First-principles data

formula & space group & system & functional & result & measured \\
\hline
trigonal YCu₂TlP₂ & P3̄m1 & - & BEEF-vdW & ρ_calc 6.53 g/cc; density of states at the Fermi energy 0.18 per eV per atom & - \\
tetragonal Cu₂Be & I4/mcm & - & DFT-PBE & ρ_calc 7.14 g/cc; atomisation energy per atom 3.64 eV atom⁻¹; density of states at the Fermi energy 0.22 per eV per atom & - \\
triclinic Pb₂LaF₇ & P1 & - & DFT (r2SCAN) & ρ_calc 7.31 g/cc; decomposition energy ΔEd (compound minus competing phases) 9 meV atom⁻¹ & - \\
rhombohedral ThOBr₂ & R3m & - & r²SCAN+rVV10 & ρ_calc 6.75 g/cc; decomposition energy ΔEd (compound minus competing phases) -29 meV atom⁻¹; atomisation energy per atom 5.92 eV atom⁻¹ & - \\
Mg ZIF with F at position 2 and F at 4 and 5 & - & - & r²SCAN-D4 & mass density (ρ) 1.05 g/cc; maximum diameter of a sphere that can be included 10.6 angstrom & - \\
V2Mo5S13 & R3 & - & DFT (LDA) & ρ_calc 5.08 g/cc & - \\
monoclinic RhCu₂Be₂ & P2/m & - & DFT (r2SCAN) & ρ_calc 7.90 g/cc; decomposition energy ΔEd (compound minus competing phases) 50 meV atom⁻¹; atomisation energy per atom 4.48 eV atom⁻¹; density of states at the Fermi energy 0.23 per eV per atom & - \\
orthorhombic rubidium cadmium chloride & Pnma & - & r²SCAN+rVV10 & ρ_calc 3.80 g/cc; decomposition energy ΔEd (compound minus competing phases) -26 meV atom⁻¹; atomisation energy per atom 3.05 eV atom⁻¹ & - \\
LuNiGaGe2 & Cmmm & - & DFT (r2SCAN) & ρ_calc 8.55 g/cc; decomposition energy ΔEd (compound minus competing phases) 21 meV atom⁻¹; atomisation energy per atom 4.45 eV atom⁻¹; density of states at the Fermi energy 0.36 per eV per atom & - \\
γ-tin(IV) nitride & - & - & r²SCAN+rVV10 & ρ_calc 7.47 g/cc; decomposition energy ΔEd (compound minus competing phases) 9 meV atom⁻¹; atomisation energy per atom 4.24 eV atom⁻¹ & density = 7.42 g/cm³ (γ, spinel) \\
monoclinic K₂Na₃(N₃)₅ & C2/m & - & r²SCAN+rVV10 & ρ_calc 1.93 g/cc; decomposition energy ΔEd (compound minus competing phases) 30 meV atom⁻¹; atomisation energy per atom 4.03 eV atom⁻¹ & - \\
cubic LiRhO₂ & - & - & DFT (r2SCAN) & ρ_calc 6.18 g/cc; decomposition energy ΔEd (compound minus competing phases) 8 meV atom⁻¹; atomisation energy per atom 4.59 eV atom⁻¹ & - \\
hexagonal BaYGa₄ & P6/mmm & - & DFT-PBE & ρ_calc 5.60 g/cc; decomposition energy ΔEd (compound minus competing phases) 11 meV atom⁻¹; atomisation energy per atom 3.33 eV atom⁻¹; density of states at the Fermi energy 0.51 per eV per atom & - \\
trigonal Ag₂PtF₆ & P3̄ & - & DFT (r2SCAN) & ρ_calc 7.19 g/cc; decomposition energy ΔEd (compound minus competing phases) -63 meV atom⁻¹; atomisation energy per atom 3.31 eV atom⁻¹ & - \\
monoclinic BiZnO₂Cl & P2₁/m & - & r²SCAN+rVV10 & ρ_calc 6.41 g/cc; decomposition energy ΔEd (compound minus competing phases) 76 meV atom⁻¹; atomisation energy per atom 3.74 eV atom⁻¹ & - \\
monoclinic strontium diphosphate & C2/c & - & r²SCAN+rVV10 & ρ_calc 4.07 g/cc; decomposition energy ΔEd (compound minus competing phases) -10 meV atom⁻¹; atomisation energy per atom 5.88 eV atom⁻¹ & Sr2P2O7 (α, Pna21): density = 3.65 g/cm³ (X-ray) \\
Cd2AsCl2 & P21/c & - & DFT (r2SCAN) & ρ_calc 4.71 g/cc; decomposition energy ΔEd (compound minus competing phases) 3 meV atom⁻¹; atomisation energy per atom 2.42 eV atom⁻¹ & - \\
tetragonal YTi₆Rh₃ & P4/nmm & - & DFT (r2SCAN) & ρ_calc 6.63 g/cc; decomposition energy ΔEd (compound minus competing phases) 24 meV atom⁻¹; atomisation energy per atom 5.43 eV atom⁻¹; density of states at the Fermi energy 0.72 per eV per atom & - \\
tetragonal ZrFe₂Si₂ & I4/mmm & non-spin-polarized & DFT (r2SCAN) & ρ_calc 6.34 g/cc; atomisation energy per atom 5.35 eV atom⁻¹; density of states at the Fermi energy 0.517 per eV per atom & - \\
orthorhombic Sr₂Pd₂Al & Immm & - & DFT-PBE & ρ_calc 5.49 g/cc; decomposition energy ΔEd (compound minus competing phases) 14 meV atom⁻¹; atomisation energy per atom 3.48 eV atom⁻¹; density of states at the Fermi energy 0.45 per eV per atom & - \\
cubic ThNH & F4̄3m & - & r²SCAN+rVV10 & ρ_calc 9.43 g/cc; decomposition energy ΔEd (compound minus competing phases) -120 meV atom⁻¹; atomisation energy per atom 5.99 eV atom⁻¹ & - \\
cubic NaBaH₃ & Pm3̄m & - & DFT (r2SCAN) & ρ_calc 3.54 g/cc; atomisation energy per atom 2.49 eV atom⁻¹ & - \\
cubic MgPtBi & F4̄3m & - & DFT-PBE & ρ_calc 10.22 g/cc; decomposition energy ΔEd (compound minus competing phases) 23 meV atom⁻¹; atomisation energy per atom 3.73 eV atom⁻¹; density of states at the Fermi energy 0.39 per eV per atom & - \\
chalcopyrite AgAlSe2 & I-42d & - & r²SCAN+rVV10 & ρ_calc 5.01 g/cc; decomposition energy ΔEd (compound minus competing phases) -39 meV atom⁻¹; atomisation energy per atom 3.79 eV atom⁻¹ & density = 5.07 g/cm³ (chalcopyrite, X-ray) \\